1. Zr2Ir (space group I4/mcm), elements: metals: GGA-PBEsol energy of the cheapest swap of two unlike atoms 2.49 eV
2. tetragonal BeGeTa₄ (space group #124): r²SCAN energy of the cheapest swap of two unlike atoms -0.19 eV
3. hexagonal CuDyPb (space group #186): r²SCAN (remark: another defect is cheaper) energy of the cheapest swap of two unlike atoms 1.98 eV
4. tetragonal Al₅HfMn₂ (space group #139), elements: metals: r²SCAN energy of the cheapest swap of two unlike atoms 1.14 eV
5. rhombohedral La₆O₁₂U (space group #148): r²SCAN energy of the cheapest swap of two unlike atoms 1.53 eV
6. Ba3Al2N4 (space group Pnna): r²SCAN energy of the cheapest swap of two unlike atoms 4.52 eV
7. Tc3Fe9Co (space group P1): r²SCAN energy of the cheapest swap of two unlike atoms -0.18 eV
8. rhombohedral Al₄Ni₁₅V (space group #166), elements: metals: r²SCAN energy of the cheapest swap of two unlike atoms -0.23 eV
9. InSbSe (space group Pm): r²SCAN+rVV10 energy of the cheapest swap of two unlike atoms 1.78 eV
10. tetragonal AuCo₁₄ (space group #136): r²SCAN energy of the cheapest swap of two unlike atoms -0.86 eV
11. orthorhombic Ir₂Mn (space group #65), elements: metals: r²SCAN energy of the cheapest swap of two unlike atoms 0.32 eV
12. tetragonal CuGe₂Hf (space group #129): r²SCAN energy of the cheapest swap of two unlike atoms 1.35 eV